First-principles data

Formula & Case & Method & Remark & Result \\
\hline
the reaction Al(hfac)(CH3)* → Al(hfac)* + CH3* on Rh(211) & hfac: hexafluoroacetylacetonate & harmonic transition-state theory on optB88-vdW//rev-vdW-DF2 & the same calculation in rev-vdW-DF2 missed its lab check on barriers & log10 of the rate constant of the forward reaction in s⁻¹ at 200 °C 12.3; log10 of the rate constant of the forward reaction in s⁻¹ at 300 °C 12.4; log10 of the rate constant of the forward reaction in s⁻¹ at 400 °C 12.4; common logarithm of the rate constant of the back reaction in s⁻¹ per site, at 300 °C and unit coverages 8.1 \\
the reaction Ru(acac)2* + O* → Ru(acac)* + CH3C(O)2CHC(CH3)O* on Ru(0001) & acac: acetylacetonate & harmonic transition-state theory on r2SCAN+rVV10//rev-vdW-DF2 & the same calculation in rev-vdW-DF2 missed its lab check on barriers; only an estimate, as no saddle converged & log10(k$_f$/s⁻¹) at 200 °C, per site at unit coverages -18.0; log10(k$_f$/s⁻¹) at 300 °C, per site at unit coverages -11.8; log10(k$_f$/s⁻¹) at 400 °C, per site at unit coverages -7.5; common logarithm of the rate constant of the back reaction in s⁻¹ per site, at 300 °C and unit coverages -0.2 \\
CH$_3$CH* → CH$_3$* + CH* on Mo(111) & - & harmonic transition-state theory on rev-vdW-DF2 & this method missed its lab check on barriers & log10 of the rate constant of the forward reaction in s⁻¹ at 200 °C 5.0; log10 of the rate constant of the forward reaction in s⁻¹ at 300 °C 6.3; log10 of the rate constant of the forward reaction in s⁻¹ at 400 °C 7.2; common logarithm of the rate constant of the back reaction in s⁻¹ per site, at 300 °C and unit coverages 0.9 \\
*CH$_3$CH$_2$C → *CH$_3$CHC + *H on the N/Ti-terminated TiN(100) facet & - & harmonic transition-state theory on optB88-vdW//rev-vdW-DF2 & the same calculation in rev-vdW-DF2 missed its lab check on barriers & log10 of the rate constant of the forward reaction in s⁻¹ at 200 °C 4.1; log10 of the rate constant of the forward reaction in s⁻¹ at 300 °C 5.6; log10 of the rate constant of the forward reaction in s⁻¹ at 400 °C 6.7; common logarithm of the rate constant of the back reaction in s⁻¹ per site, at 300 °C and unit coverages 8.5 \\
adsorbed SiH$_4$ + adsorbed I → adsorbed SiH$_3$ + adsorbed HI on Si-terminated NbSi$_2$(10$\bar{1}$2) & - & harmonic transition-state theory on RPBE//rev-vdW-DF2 & a lower path, on which other bonds change too, may exist & log10(k$_f$/s⁻¹) at 200 °C, per site at unit coverages -2.0; log10(k$_f$/s⁻¹) at 300 °C, per site at unit coverages 0.8; log10(k$_f$/s⁻¹) at 400 °C, per site at unit coverages 2.7; common logarithm of the rate constant of the back reaction in s⁻¹ per site, at 300 °C and unit coverages 9.7 \\
CH$_3$CO(a) → CH$_3$C(a) + O(a) on the Ir(111) facet & - & harmonic transition-state theory on RPBE//rev-vdW-DF2 & - & log10 of the rate constant of the forward reaction in s⁻¹ at 200 °C -4.3; log10 of the rate constant of the forward reaction in s⁻¹ at 300 °C -1.3; log10 of the rate constant of the forward reaction in s⁻¹ at 400 °C 0.7; common logarithm of the rate constant of the back reaction in s⁻¹ per site, at 300 °C and unit coverages -1.2 \\
the reaction Al(CH3)(Cp)* → Al(CH3)* + (Cp)* on Al-terminated Al3Ta(110) & - & harmonic transition-state theory on optB88-vdW//rev-vdW-DF2 & the same calculation in rev-vdW-DF2 missed its lab check on barriers; the saddle has no imaginary mode on a rigid slab & log10 of the rate constant of the forward reaction in s⁻¹ at 200 °C 9.6; log10 of the rate constant of the forward reaction in s⁻¹ at 300 °C 10.2; log10 of the rate constant of the forward reaction in s⁻¹ at 400 °C 10.5; common logarithm of the rate constant of the back reaction in s⁻¹ per site, at 300 °C and unit coverages 9.7 \\
reaction Si2* → 2 Si* on Si-terminated TaSi2(10-12) & - & harmonic transition-state theory on rev-vdW-DF2 & this method missed its lab check on barriers; the surface itself rearranges; the saddle has no imaginary mode on a rigid slab & log10 of the rate constant of the forward reaction in s⁻¹ at 200 °C 5.2; log10 of the rate constant of the forward reaction in s⁻¹ at 300 °C 6.6; log10 of the rate constant of the forward reaction in s⁻¹ at 400 °C 7.5 \\